SnGe6C in P3m1 (+2% uniaxial strain along [0001]) was studied in MS2, where its density of states within about 0.2 eV of the Fermi level equals 0.051 states/eV per atom. MgCd2CuS4 in P3m1 was studied in DFT (PBE), where its density of states within about 0.2 eV of the Fermi level equals 0.417 states/eV per atom. CoNi2Cu3Sn2 in Pm (+1.5% uniaxial strain along [100]) was studied in DFT (PBEsol), where its density of states within about 0.2 eV of the Fermi level equals 0.602 states/eV per atom, its energy relative to the unstrained cell equals 1.026 meV/atom and its uniaxial stress, positive in tension equals 1.793 GPa. Within DFT (PBEsol), Ru3PtPdNi in Pmm2 (on the lattice of Fe3PtPdNi) is found to have a density of states within about 0.2 eV of the Fermi level of 1.308 states/eV per atom.